Computed values

rev-vdW-DF2//r²SCAN+rVV10 run on α-quartz SiO2(0001) with 9.7 F per nm², etch step (*O)2SiF2 + HF(g) + H2O(g) → (*O)SiF3 + *OH + H2O(g) (HF breaking the Si-O back bond, with H2O as the proton's relay), 1.44 nm² cell (remark: not checked against measurements; a better way to the gas may need less; a state may be no true minimum) finished: energy required to desorb the volatile reaction product = 0.57 eV